Calculated properties

Q: What does DFT-r2SCAN give for B$_{2}$Al$_{4}$AsSb$_{5}$ in No. 156 (remark: without LO-TO splitting)?
A: The top optical phonon is 545 cm⁻¹.

Task: estimate the DFT-PBEsol result for Li$_{2}$Mg$_{2}$TlGaO$_{6}$ in No. 5.
Answer: lowest optical phonon at the zone centre (negative if imaginary) 124.8 cm⁻¹, mean electronic relative permittivity 4.462 and long-wavelength refractive index (mean over directions) 2.112